First-principles data

r2SCAN+rVV10 on rescaled r2SCAN geometries predicts that the N–vacancy complex in Pt (Fm-3m, No. 225) (exposed to N2 gas at 1 bar, equilibrium vacancy population, compound formation suppressed) (remark: not checked against measurements; run without spin, though r2SCAN would give the crystal moments; a site further from the vacancy may bind it more) has a log10 of the equilibrium concentration of dissolved N in atoms per host atom at 100 °C of -38.0, a log10 of the equilibrium concentration of dissolved N in atoms per host atom at 400 °C of -22.5 and a log10 of the equilibrium concentration of dissolved N in atoms per host atom at 800 °C of -15.3.

ωB97M-V//ωB97X-D3(BJ) gives the gas-phase ion-pair formation e⁻ + HfMeCl3 → HfCl3⁺ + CH3⁻ + e⁻ (remark: not checked against measurements) a thermochemical threshold E_th(0 K) of 11.14 eV.

DFT-r2SCAN predicts that an O atom (bonded to 1 In and 2 Ga; 2.83 Å from the defect) at an O vacancy (charge +2; the missing O was bonded to 2 In and 1 Ga; nearest metals In at 2.1 Å, In at 2.5 Å, Ga at 2.6 Å, Ga at 3.2 Å and Zn at 3.6 Å) in low-density non-crystalline InGaZnO4 (mass density 5.53 g/cm³) (remark: such values missed their lab check; a learned potential made the glass; includes a lasting rearrangement of the glass) has a ¹⁷O quadrupole coupling C_Q (eQV_zz/h) of 5.45 MHz and a η (EFG) of 0.50.

transition-state theory on optB88-vdW//r2SCAN+rVV10 predicts that the reaction OH* + PhPO3H2 → C6H6O3P* + H2O (PhPO3H2 = phenylphosphonic acid) on amorphous Al2O3 with 7.2 OH per nm² (1.11 nm² cell, gas at 10 Pa) (remark: not checked against measurements; one patch of a glass that a learned potential made; the slab has a lower form; with estimated vibrations) has an E_a,des of the gaseous product at 250 °C (Arrhenius) of 0.96 eV and a 250 °C desorption rate constant of the gaseous product, as log10(k/s⁻¹) of 7.2.